Simulation summary

Compound, Symmetry, Functional, Surface energy [J/m2]
hexagonal Ti3C2P (10-10) surface, P6_3/mmc, DFT (r2SCAN), 1.9